{"formula": "diamond (carbon)", "case": "magnesium-oxygen pair (Mg_C–O_C), charge +1, spin 3/2, about Cs symmetry, nucleus: C with 3 C at 1.49 to 1.50 Å and 1 Mg at 2.35 Å, with the most spin", "xc": "DD-PBE0 on HSE06 geometries", "remark": "the ground state is unsure", "isotropic ¹³C hyperfine coupling a [MHz]": 42.4, "axial ¹³C hyperfine coupling b (A∥ = a + 2b) [MHz]": 25.0, "net spin on the atom (in its Voronoi cell) [electrons]": 0.633}
{"formula": "3C-SiC", "sg": "F-43m", "case": "Co on Si's site, 3C polytype, charge -1, spin 2, about D2d symmetry, nucleus: C with 4 Si at 1.88 to 1.90 Å, 4.76 Å from the atom with the most spin, mean of 4 alike", "xc": "hybrid DFT (HSE06)", "isotropic ¹³C hyperfine coupling a [MHz]": 2.90, "axial ¹³C hyperfine coupling b (A∥ = a + 2b) [MHz]": 0.60, "net spin on the atom (in its Voronoi cell) [electrons]": 0.018, "net s spin on the atom (in its PAW sphere) [electrons]": 0.002, "net p spin on the atom (in its PAW sphere) [electrons]": 0.010}